* Cr(BF4)F (space group C2/c): r²SCAN+U saturation magnetisation μ_0M_s 0.49 T
* In3Te4 (space group No. 12): r²SCAN+rVV10 unscreened free-carrier plasma energy ħω_p 2.69 eV, minimum principal-axis bare plasma energy ħω_p,min 1.56 eV, lowest plasmon frequency 14.39 eV, solar energy absorption of an opaque layer 58 %, VLT (10 nm film) 35 %, hyperbolic bandwidth 0.08 eV
* huntite-type YCr3(BO3)4: r²SCAN+U net spin moment 0.45 μB/atom
* Sr2PdSn6 (space group No. 164): DFT (r2SCAN) resistivity–mean free path product along the worst axis 28.1 ×10⁻¹⁶ Ω m²